Task: estimate the harmonic transition-state theory on r2SCAN+rVV10//rev-vdW-DF2 result for the reaction SiH4* + Br* → SiH3* + HBr* on Si-terminated tetragonal MoSi2(112) precovered with 6.5 Br per nm² (1.24 nm² cell) (remark: the same calculation in rev-vdW-DF2 missed its lab check on clean surfaces' barriers; the surface itself rearranges; the layer rearranges into a higher form than its reference, and a lower one may exist; the layer has a lower arrangement that the search missed).
Answer: log10(k_rev/s⁻¹) at 300 °C, per site at unit coverages 1.7